DFT results

compound, symmetry, system, method, theoretical minimum direct band gap [eV], experimental value
AlGaS3, Cc, +1.5% biaxial strain in the (001) plane, GGA-PBEsol, 2.192, -
moissanite-6H (CSi), -, +1.6% biaxial strain in the (0001) plane, HSE, 4.155, "unstrained CSi (3C, F-43m): smallest direct gap = 6.0 eV (298 K)"